Calculated properties

[PBEsol] VZnCd2Al3 (C2/m): average Al-site bond length (10 nearest neighbors) = 2.780 Å
[r²SCAN] VMoAlGe3 (Cm): average Al-site bond length (10 nearest neighbors) = 2.714 Å